Calculated properties

We ran PBEsol on Ga substituting for Sn (site 2 of 2) in NaBiSn2O6 (R3) (1 in 6) and found that its lattice parameter a is 5.605 Å, its c is 14.07 Å, its avg. dopant–NN distance (6 neighbors) is 2.043 Å and its ΔV/V (per-atom volumes) is -1.945 %.
We ran PBEsol on FeNiPt$_{2}$ (No. 47) and found that its N(E) within ~0.2 eV of E$_{F}$ is 1.074 states/eV per atom, its Fermi-surface average of v$_{F}$ is 3.153 10⁵ m/s, its spin polarization near the Fermi level is -30.90 %, its Hill shear modulus is 105.2 GPa, its Young's modulus (Voigt–Reuss–Hill average) is 275.3 GPa and its largest single-site spin moment (m$_{max}$) is 2.940 Bohr magnetons.
When the point defect P$_{C}$ in CGe$_{2}$Si$_{3}$ (No. 119) (1-in-5 replacement) is calculated with LDA, the energy of substitution is -2.27 eV.
We ran LDA on Ni$_{3}$Sn(100) surface (No. 59) (film thickness 6.3 Å) and found that its work function is 4.99 eV.